DFT results

| compound | system | method | remark | result |
|---|---|---|---|---|
| F-transfer step from adsorbed CF4 to the Rh(100) surface, CF4* → CF3* + F* | - | r2SCAN+rVV10//rev-vdW-DF2 | the same calculation in rev-vdW-DF2 missed its lab check; the program warned about an electronic state | barrier height from the adsorbed reactant to the transition state 1.73 eV; transition-state energy relative to the gas-phase reactant 1.49 eV |
| TaCl5* dissociation into TaCl4* and Cl* on Al-terminated Al3Ta(110) with 17.2 preadsorbed H atoms per nm² | surface cell area 1.4 nm² | r2SCAN+rVV10//rev-vdW-DF2 | the same calculation in rev-vdW-DF2 missed its lab check on clean surfaces' barriers; the surface itself rearranges; it may split as it lands; the search may have missed a lower arrangement of the layer; may include a further rebuilding of the surface | barrier height from the adsorbed reactant to the transition state 0.10 eV |
| HN(CH3)2(ads) → N(CH3)2(ads) + H(ads) on Al/Cu-terminated θ-CuAl2(101) | - | optB88-vdW//rev-vdW-DF2 | the same calculation in rev-vdW-DF2 missed its lab check | barrier height from the adsorbed reactant to the transition state 1.07 eV; transition-state energy relative to the gas-phase reactant -0.09 eV |
| the reaction AlH(Cp)* → AlH* + (Cp)* on Al-terminated D023-ZrAl3(110) | - | rev-vdW-DF2 | this method missed its lab check | barrier height from the adsorbed reactant to the transition state 0.46 eV |
| the reaction CH3C(CH2)N* → CH2C(CH2)N* + H* on Al-terminated NiAl(100) | - | RPBE//rev-vdW-DF2 | - | barrier height from the adsorbed reactant to the transition state 0.97 eV |
| the reaction Ir(EtCp)(chd)* → Ir(EtCp)* + chd* on Ir(100) | chd: 1,3-cyclohexadiene | r2SCAN+rVV10//rev-vdW-DF2 | the same calculation in rev-vdW-DF2 missed its lab check; an adsorbed state has a lower form, perhaps behind a barrier; a much lower path may exist; DFT didn't follow the whole path | barrier height from the adsorbed reactant to the transition state 2.69 eV |
| decomposition of *Mo(C6H6)(CO)3 to *Mo(CO)3 and *C6H6 on CO-modified Mo(110) (CO coverage 9.1 nm⁻²) | surface cell area 1.75 nm² | rev-vdW-DF2 | this method missed its lab check on clean surfaces' barriers; only an estimate, as no saddle converged | barrier height from the adsorbed reactant to the transition state 5.54 eV; transition-state energy relative to the gas-phase reactant 0.77 eV |
| reaction Hf(MeCp)(CH3)* → Hf(CH3)* + (MeCp)* on Si-terminated HfSi(210) (axes b < c < a) | - | r2SCAN+rVV10//rev-vdW-DF2 | the same calculation in rev-vdW-DF2 missed its lab check | barrier height from the adsorbed reactant to the transition state 2.47 eV |
| Si2H6(ads) → SiH3SiH2(ads) + H(ads) on Si-terminated tetragonal MoSi2(112), CO-precovered at 9.7 nm⁻² | surface cell area 1.24 nm² | RPBE//rev-vdW-DF2 | the surface itself rearranges; the layer has a lower arrangement that the search missed; the layer rearranges into a higher form than its reference, and a lower one may exist; may include a further rebuilding of the surface; a lower path may have been missed; the reactant is unbound in this method, so this means little; the top lies below the separated reactants or products | barrier height from the adsorbed reactant to the transition state 1.08 eV |
| reaction Cu(CF3C(O)CC(CF3)O)(hfac)* → Cu(hfac)* + CF3C(O)CC(CF3)O* on Al/Cu-terminated η2-CuAl(001) (axes b < c < a) | hfac: hexafluoroacetylacetonate | rev-vdW-DF2 | this method missed its lab check; only an estimate, as no saddle converged | barrier height from the adsorbed reactant to the transition state 0.65 eV |
| reaction NiCl* → Ni* + Cl* on Ni-terminated δ-Ni2Si(100) (axes b < a < c) precovered with 15.3 Si per nm² | surface cell area 1.05 nm² | rev-vdW-DF2 | this method missed its lab check on clean surfaces' barriers; a bond is so stretched that an adsorbate may be little more than its pieces; the barrier may be far too high, as the path may not begin at the reactant's lowest pose | barrier height from the adsorbed reactant to the transition state 0.55 eV |
| the reaction Al(CH3CH(CH2)CH3)2F* → Al(CH3CH(CH2)CH3)F* + CH3CH(CH2)CH3* on Al-terminated Ni2Al3(10-11) | - | optB88-vdW//rev-vdW-DF2 | the same calculation in rev-vdW-DF2 missed its lab check | barrier height from the adsorbed reactant to the transition state 0.55 eV; transition-state energy relative to the gas-phase reactant -1.77 eV |
| *SiCl2N(CH3)2 → *N(CH3)2 + *SiCl2 on the Si-terminated (110) facet of Mo5Si3 | - | optB88-vdW//rev-vdW-DF2 | the same calculation in rev-vdW-DF2 missed its lab check | barrier height from the adsorbed reactant to the transition state 0.62 eV |
| reaction Ru(chd)(CO)3* → Ru(CO)3* + chd* on Al-terminated RuAl(100) precovered with 4.3 C2H5 per nm² | 1.61 nm² cell, chd: 1,3-cyclohexadiene | RPBE//rev-vdW-DF2 | the reactant is unbound in this method, so this means little | barrier height from the adsorbed reactant to the transition state 2.13 eV |
| reaction AlH3(N(CH3)3)* → AlH2(N(CH3)3)* + H* on Al/Rh-terminated RhAl(110) precovered with 11.9 F per nm² | surface cell area 1.01 nm² | r2SCAN+rVV10//rev-vdW-DF2 | the same calculation in rev-vdW-DF2 missed its lab check on clean surfaces' barriers; the surface itself rearranges; the layer rearranges into a lower form than its reference; an adsorbed state may be short-lived; it may split as it lands; the layer has a lower arrangement that the search missed; the saddle has no imaginary mode on a rigid slab; counts from the reactant's rearranged layer; may include a further rebuilding of the surface; the saddle is mainly another motion than the bond's breaking | barrier height from the adsorbed reactant to the transition state 0.23 eV |
| the reaction SiH3CH3* → SiH2CH3* + H* on Si-terminated tetragonal WSi2(112) precovered with 6.4 Br per nm² | 1.24 nm² cell | optB88-vdW//rev-vdW-DF2 | the same calculation in rev-vdW-DF2 missed its lab check on clean surfaces' barriers; the surface itself rearranges; the layer has a lower arrangement that the search missed | barrier height from the adsorbed reactant to the transition state 1.04 eV |